First-principles data

compound	system	method	remark	result
Yb3Si5 contact to AlN (0001)	-	r2SCAN with HSE06 band edges	this method failed its lab check	electron injection barrier 2.22 eV; hole injection barrier 3.38 eV
Ga in place of Si at the interface of CoSi2(111) on Si(111), type A	1.95×10¹⁴ per cm²	HSE06	an idealized interface; the same calculation in r2SCAN failed its lab check	Schottky barrier height for electrons 0.59 eV; p-type Schottky barrier height 0.57 eV
V3Si on GaN(0001)	-	r2SCAN with HSE06 band edges	this method failed its lab check	electron injection barrier 0.37 eV; hole injection barrier 2.79 eV
a-Zn0.8Al0.2O1.1–GaN interface	-	r2SCAN with hybrid band edges	a learned potential made the glass; this method failed a lab check: barrier for electrons	electron injection barrier 0.036 eV
Sc3Si5 contact to Si (100), with segregated Er	-	r2SCAN with HSE06 band edges	this method failed its lab check; 4f levels left out	electron injection barrier 0.04 eV; hole injection barrier 1.08 eV
Rh2Si on Si(001), with segregated Y	-	r2SCAN with HSE06 band edges	this method failed its lab check	electron injection barrier 0.59 eV; hole injection barrier 0.53 eV
Y3Si5 contact to diamond (111)	-	r2SCAN with HSE06 band edges	this method failed its lab check	electron injection barrier 4.01 eV; hole injection barrier 1.29 eV
Fe3Si contact to AlN (000-1)	-	r2SCAN with HSE06 band edges	this method failed its lab check	electron injection barrier 2.26 eV; hole injection barrier 3.35 eV
IrSi contact to InAlAs2 (001)	-	r2SCAN with HSE06 band edges	this method failed a lab check: a barrier's change between two contacts on one III–V crystal; this method failed a lab check: a barrier's change between two nitrides or other such compounds on Si or Ge	electron injection barrier 0.52 eV; hole injection barrier 0.84 eV
W on InAlP2(110)	-	r2SCAN with HSE06 band edges	this method failed a lab check: a barrier's change between two contacts on one III–V crystal; this method failed a lab check: a barrier's change between two nitrides or other such compounds on Si or Ge	electron injection barrier 1.04 eV; hole injection barrier 1.20 eV
TaSi2 on Si(001), with segregated Ag	-	r2SCAN with HSE06 band edges	this method failed its lab check	electron injection barrier 0.55 eV; hole injection barrier 0.57 eV
P63/mcm Ti5Si3(10-10) on Pnma SnSe(100)	-	r2SCAN+rVV10 with HSE06 band edges	this method failed a lab check: a barrier's change between two metals on one substrate	electron injection barrier -0.17 eV; hole injection barrier 1.15 eV
P42/mnm RuO2 (100)/Pnnm FeP2 (010) Schottky contact	-	r2SCAN+rVV10 with HSE06 band edges	this method failed a lab check: a barrier's change between two metals on one substrate	electron injection barrier 0.31 eV; hole injection barrier 1.30 eV
P63/mmc Lu (10-11)/Fm-3m BaSe (100) Schottky contact	-	r2SCAN+rVV10 with HSE06 band edges	this method failed a lab check: a barrier's change between two metals on one substrate	electron injection barrier 0.11 eV; hole injection barrier 2.55 eV
RhTe on SiGe(110)	-	r2SCAN with HSE06 band edges	this method failed its lab check	electron injection barrier 0.73 eV; hole injection barrier 0.31 eV
P42/n Zr3Si (110)/F-43m AlP (110) Schottky contact	-	r2SCAN+rVV10 with HSE06 band edges	this method failed a lab check: a barrier's change between two metals on one substrate	electron injection barrier 0.65 eV; hole injection barrier 1.62 eV
Fm-3m Co2FeAl (100)/I-4 ZnAl2Se4 (100) Schottky contact	-	r2SCAN+rVV10 with HSE06 band edges	this method failed a lab check: a barrier's change between two metals on one substrate	electron injection barrier 1.78 eV; hole injection barrier 1.45 eV
P63/mmc Zr2InN (0001)/P-3m1 Ho2O2Se (0001) Schottky contact	-	r2SCAN+rVV10 with HSE06 band edges	this method failed a lab check: a barrier's change between two metals on one substrate; 4f levels left out	electron injection barrier 0.31 eV; hole injection barrier 2.66 eV
Rh2Sb contact to AlGaN2 (0001)	-	r2SCAN with HSE06 band edges	this method failed its lab check	electron injection barrier 1.48 eV; hole injection barrier 2.70 eV
W (100)/ML ZrSe3 contact	-	r2SCAN+rVV10 with HSE06 band edges	the sheet didn't stay whole; this method failed a lab check: a barrier's change between two contacts, against spectra	electron injection barrier 0.164 eV; hole injection barrier 1.06 eV
I4/mmm TiAl3 (112)/Pmc21 AlInN2 (010) [wurtzite (10-10)] Schottky contact	-	r2SCAN+rVV10 with HSE06 band edges	this method failed a lab check: a barrier's change between two metals on one substrate	electron injection barrier 0.34 eV; hole injection barrier 2.17 eV
amorphous Hf0.6Si0.4O1.45N0.36 on GaN	-	r2SCAN with hybrid band edges	a learned potential made the glass; this method failed a lab check: barrier for electrons	electron injection barrier 2.263 eV
Hf contact to Cd2SeTe (001)	-	r2SCAN with HSE06 band edges	this method failed a lab check: a barrier's change between two contacts on one III–V crystal; this method failed a lab check: a barrier's change between two nitrides or other such compounds on Si or Ge	electron injection barrier -0.05 eV; hole injection barrier 1.15 eV
RhIn contact to AlGaN2 (0001)	-	r2SCAN with HSE06 band edges	this method failed its lab check	electron injection barrier 1.51 eV; hole injection barrier 2.67 eV